Sn3As2O in Cm, no. 8 | r2SCAN | magnetic moment per atom 0.0 μB/atom
Cr2PdO6 in Cmmm, no. 65 | r2SCAN (remark: the magnetic order is undecided) | magnetic moment per atom 0.2 μB/atom
TaDyCa2O6 in P2_1/c, no. 14 | r2SCAN (remark: 4f moments left out) | magnetic moment per atom 0.0 μB/atom
Al9Rh2Cs in P6/mmm, no. 191 | r2SCAN | magnetic moment per atom 0.0 μB/atom
Mo3NH3 in P-3m1, no. 164 | r2SCAN | magnetic moment per atom 0.0 μB/atom
Li2N2H7As in C2, no. 5 | vdW-DF3-opt2 | magnetic moment per atom 0.0 μB/atom
Cs2Ga2O(BO3)2 in P21/c | r2SCAN | magnetic moment per atom 0.0 μB/atom
OsCa18O19 in R-3, no. 148 | r2SCAN | magnetic moment per atom 0.0 μB/atom
IrYB2 in Amm2, no. 38 | r2SCAN | magnetic moment per atom 0.0 μB/atom
NbTi4Sr5N10 in P4/n, no. 85 | r²SCAN+rVV10 | magnetic moment per atom 0.0 μB/atom
AlB2-type magnesium diboride | revTPSS | magnetic moment per atom 0.0 μB/atom
SrWO4 (strontium tungstate) in I4_1/amd, no. 141 | r²SCAN+rVV10 | magnetic moment per atom 0.0 μB/atom
Y3Ni2CuSi5S in Pmmn | r2SCAN | magnetic moment per atom 0.0 μB/atom
Hf6Ca3N8 in P-3m1, no. 164 | PBEsol | magnetic moment per atom 0.0 μB/atom
LaTh3C4 in Pm-3m | r²SCAN+rVV10 | magnetic moment per atom 0.0 μB/atom
VTaBa2O6 in I4/mmm, no. 139 | PBE0 | magnetic moment per atom 0.0 μB/atom
VO(OH) (vanadium oxyhydroxide) in I4/m, no. 87 | PBEsol (remark: the magnetic order is undecided) | magnetic moment per atom 0.5 μB/atom
CaAs2O6 in P-31m | HSEsol | magnetic moment per atom 0.0 μB/atom
AlRh2W7 in P4/mmm, no. 123 | r2SCAN | magnetic moment per atom 0.0 μB/atom
ordered Ga0.75Al0.25N in P2_1/m, no. 11 | HSEsol | magnetic moment per atom 0.0 μB/atom
Ti7AlN8 in Fm-3m, no. 225 | r2SCAN | magnetic moment per atom 0.0 μB/atom
Ac2MgTiS6 in P21/c | r²SCAN+rVV10 | magnetic moment per atom 0.0 μB/atom
La5Se7 in C2/m, no. 12 | r2SCAN | magnetic moment per atom 0.0 μB/atom
CuBaSi in C2/m, no. 12 | r2SCAN | magnetic moment per atom 0.0 μB/atom